Zr5Sn4 (P63/mcm) by r²SCAN => shear modulus μ 68 GPa, Young's modulus 170 GPa
cubic Laves phase YCo₂ (Fd3̄m, no. 227) by r²SCAN => maximum on-site magnetic moment 1.47 μ_B, spontaneous magnetization 0.50 T, spin polarization ratio at the Fermi energy (absolute value) 75 %, FM stabilisation energy against the most favourable competing order 35 meV per magnetic atom; vs experimental value: YCo2 (amorphous): saturation moment per atom 1.07 μB (approximate, moment per Co atom)
Zr3N4 (Pnma), (001) surface by r²SCAN => surface energy γ 2.04 J m⁻²
orthorhombic Sr₃Cd₂As₂Se₂ (Pnnm, no. 58) by r2SCAN+rVV10 => mass per unit volume 5.22 g/cm3, E_hull (compound itself excluded from the hull) 134 meV atom⁻¹, atomization energy per atom 3.59 eV/atom
R-niobia by HSE06 => calculated energy band gap 3.73 eV; vs experimental value: Nb2O5 (phase not stated): band gap 3.4 eV (n-type)
(1 1 1) cubic Ca₆SnO₈ surface (Fm3̄m, no. 225) by r²SCAN => adsorption energy of intact CH₄ (r²SCAN) -0.32 eV
trigonal Mg₆Pd₅HfBr₃₆ (P321, no. 150), Li_Mg defect by derived from HSE06, and from the study of a defect (r2SCAN+rVV10, against HSE06's band edges, with one trapped carrier's self-interaction removed) => energy distance of the dopant acceptor level from the valence or conduction band edge, whichever is closer 0.96 eV
orthorhombic Nb₆AlPb (Pmma, no. 51) by r²SCAN => V/N 19.4 Å3/atom
triclinic Mn₂ScSbO₆ (P1, no. 1) by r2SCAN+U => shear modulus μ 57 GPa, Young's modulus 150 GPa
(101̄1) rhombohedral La₂Pd₆Si surface (R3̄m, no. 166) by r²SCAN => surface energy γ 1.12 J m⁻²
hexagonal Sr₃Zr₄Zn₁₀ (P6̄m2, no. 187) by r2SCAN+rVV10 (remark: the magnetic order is undecided) => total magnetic moment per atom 0.04 Bohr magnetons per atom
(1 1 1) monoclinic TCP surface (P2₁/c, no. 14) by r²SCAN => ionization potential (IP) 5.12 eV
cubic Pt₆InSb (Fm3̄m, no. 225) by r²SCAN => V/N 16.3 Å3/atom
orthorhombic samarium dioxycarbonate (Pbcn, no. 60) by r²SCAN => bulk elastic modulus 104 GPa
Al3SbBr6 (P21) by r2SCAN+rVV10 => E_f -0.98 eV/atom
(1 0 1̄) monoclinic VO(NO₃)₃ surface (P2₁/c, no. 14) by r2SCAN+rVV10 => surface energy γ 0.14 J m⁻²